DFT results

beta-Ga2O3 (C2/m), Mo on Ga's site, charge 0, spin 3/2, on the Ga site with 6 O at a mean 2.00 Å, about Cs symmetry, nucleus: Ga with 4 O at 1.83 to 1.86 Å, 3.33 Å from the atom with the most spin by PBEsol on HSE06 geometries (remark: the isotropic part lacks core polarization) → isotropic hf interaction constant a of ⁶⁹Ga 16.5 MHz, ⁶⁹Ga anisotropic hyperfine parameter b (A∥ = a + 2b) 0.74 MHz